Calculated properties

r²SCAN+rVV10 gives a surface Ti atom (bonded to 2 H and 7 Si; level with the adsorbate-free surface's top heavy atom) beside intact adsorbed trisilylamine on bare C54-TiSi2(001) (coverage 0.64 per nm²) (remark: the thin slab distorts; the surface is metastable, as it has a lower form; at best metastable, as a reacted form is lower; a bond of the surface opens) a shortest Ti–H bond length of 1.89 Å, a d_max(Ti–H) of 2.01 Å, a shortest Ti–Si bond length of 2.58 Å and a d_max(Ti–Si) of 2.88 Å.